DFT results

* orthorhombic CuInZrSe₃ (Cmcm), Cu vacancy (VCu): r2SCAN with HSE06 band edges acceptor level (-1/0) above E_v 0.00 eV, acceptor level (-1/0) below E_c 0.79 eV
* orthorhombic Sr₂ZrTe₄ (010) (Pbam), terminated by Te over Zr, from the bulk band edges: r2SCAN+rVV10 E_vac − E_VBM 5.36 eV
* monoclinic CsYP₂O₇ (cesium yttrium pyrophosphate) (P2₁/c), (010) facet, terminated by O over O, O and O, from the bulk band edges: DFT (r2SCAN) E_vac − E_CBM 1.49 eV
* trigonal BiB₂O₄F (0001) (P3₂), terminated by F over O, from the bulk band edges: hybrid DFT (HSE06) E_vac − E_CBM 1.93 eV
* monoclinic Ba₂TiS₄ (P2₁/m), interstitial Ti (Tiᵢ): hybrid DFT (HSE06) transition level (+3/+4) above E_v 0.07 eV, transition level (+3/+4) below E_c 3.23 eV, triple donor level (+2/+3) above E_v 1.27 eV, triple donor level (+2/+3) below E_c 2.03 eV, double donor level (+1/+2) above E_v 2.38 eV, double donor level (+1/+2) below E_c 0.92 eV
* Mg2Ge3O8 (C2/m), (110) surface, ending in O over O and Mg: DFT (r2SCAN) surface energy σ 1.37 J/m2
* monoclinic ZrO2 (P21/c), La on Zr's site: hybrid DFT (HSE06) (remark: shallow levels aren't counted) most negative stable charge state -1 e
* tetragonal Ga₂TeSe₂ (101) (I4₁md), terminated by a half layer of Ga over 3 Se, from the bulk band edges: hybrid DFT (HSE06) E_vac − E_CBM 3.00 eV
* cubic ordered CdTe₀.₈₇₅Se₀.₁₂₅ (F4̄3m), antisite Te on the Cd sublattice (TeCd), Wyckoff 16e, fractional coordinates (0.62, 0.62, 0.62), defect formation energy minimized over allowed chemical potentials: r2SCAN+rVV10 with HSE06 band edges (remark: further charges may be stable) defect formation energy at the valence band maximum (q = +2) 0.96 eV, defect formation energy at the valence band maximum (q = +1) 1.03 eV, defect formation energy at the valence band maximum (q = 0) 1.31 eV
* tetragonal YScSb (001) (P4/nmm), terminated by Y over Sb: DFT (r2SCAN) electron work function 2.62 eV
* hexagonal BaAu₂ (0001) (P6/mmm), terminated by a half layer of Ba over 2 Au: DFT (r2SCAN) direction-averaged surface stress (tensile positive) 0.2 N/m
* cubic PrV₂Al₂₀ (100) (Fd3̄m), terminated by 4 Al over Al and, on the other side, terminated by 2 Al over PrAl₄: DFT (r2SCAN) average surface energy of the two slab faces 1.17 J/m2, mean direction-averaged surface stress (tensile positive) 2.5 N/m